Simulation summary

Yb₄Ni₆Al₂₃ (space group C2/m, No. 12)
functional: DFT (r2SCAN)
mean Bader basin volume V_Bader of Yb: 15.8 Å3
mean Bader basin volume V_Bader of Ni: 28.2 Å3
mean Bader basin volume V_Bader of Al: 13.0 Å3